Calculated properties

Crystal, Symmetry, Case, Functional, Remark, Surface energy [J/m²]
CNiTh2, "Cmcm, #63", "(111) surface plane, no spin", DFT-r2SCAN, -, 1.07
AlHMnO4, "Pm, #6", (10-1) surface plane, r2SCAN+rVV10, -, 1.62
AlFe4GeO8, "P21, #4", (100) surface plane, DFT-r2SCAN, may be polar, 1.03
CuRhTa, "Cmcm, #63", (001) surface plane, DFT-r2SCAN, -, 2.28
AcGeNi2, "R-3m, #166", "(10-17) surface plane, no spin", DFT-r2SCAN, -, 1.21
Sb2O5, C2/c, (110) surface, DFT-r2SCAN, -, 1.11
BiO6OsTi, "R3, #146", (02-21) surface plane, DFT-r2SCAN, -, 0.78
AlCr2Ru3, "P-3m1, #164", (11-21) surface plane, DFT-r2SCAN, -, 2.79